DFT results

r2SCAN+rVV10 gives the reaction Ru(tmm)(CO)3 → Ru(tmm)(CO)2* + CO* (Ru(tmm)(CO)3 = tricarbonyl(trimethylenemethane)ruthenium) at a full inhibitor layer of butyl(dimethylamino)dimethylsilane (bound by SiMe2(nBu)(NMe2) → SiC8H20N* + ½ H2; 1.3 per nm²), less one molecule per cell, on clean Cu(111) (1.48 nm² cell) an atoms-in-molecules (AIM) charge of the reacting Cu atom at the transition state of 0.14 e, an atoms-in-molecules (AIM) charge of the reacting Ru atom at the transition state of 0.61 e and an atoms-in-molecules (AIM) charge of the reacting C atom at the transition state of 0.74 e.